At the r2SCAN level, Fe diffusion via vacancies in hafnium mononitride (Fm-3m) (replacing hafnium, with a hafnium-site vacancy as its partner) shows a Bader charge on Fe at the saddle point of 0.65 e, a magnetic moment of Fe at the transition state of 2.50 μB, a transition-state relaxation volume of 1.2 Å^3 and a closest Fe-N contact in the saddle-point configuration of 2.04 Å.